DFT results

When a surface O atom (bonded to 2 Ti, and to Mo of the adsorbate; 0.1 Å above the adsorbate-free surface's top heavy atom) beside reacted MoO2Cl2 (split into ClMoO2 (on O and Ti) and Cl (on Ti)) on clean (110) face of TiO2 in the rutile structure (adsorbed at a surface density of 0.87 × 10¹⁴ per cm²) is calculated with r²SCAN+rVV10 (remark: other products may be lower), the minimum bond distance r_min(O–Ti) is 2.18 angstrom, the max. O-Ti bond distance is 2.19 angstrom and the interatomic distance of the O-Mo bond (substrate to adsorbate) is 1.81 angstrom.